{"compound": "bare (110) face of RuAl", "system": "surface Ru atom (bonded to H, 6 Al and 4 Ru, and to P of the adsorbate; 0.1 Å above the adsorbate-free surface's top heavy atom; one of 2 alike) beside reacted PH3 (split into HP (on Ru) and 2 × H (on Ru)), coverage 1.00 × 10¹⁴ cm⁻²", "method": "PBEsol ΔSCF on r2SCAN+rVV10 geometries", "remark": "its lab check passed, but had no case like this; other products may be lower", "ΔBE(Ru 3d5/2) vs. the substrate peak [eV]": 0.49}